Computed values

We ran DFT (PBEsol) on Ga2AlAs3 (Imm2) (uniaxial strain ε = +0.8% along [010]) and found that its calculated smallest direct gap is 0.555 eV.
When MgSnO2 (P21/m) is calculated with mBJ, the calculated smallest direct gap is 3.103 eV.
We ran GW (G0W0 from PBE) on H2TeO3 (P1) and found that its calculated smallest direct gap is 5.519 eV.
When PbZn4Te5 (R3m) is calculated with DFT (PBEsol), the calculated smallest direct gap is 1.173 eV.